First-principles data

HSE06 hybrid DFT predicts that AgDySe₂ [I4₁md] has a volume per atom of 24.8 Å³/atom.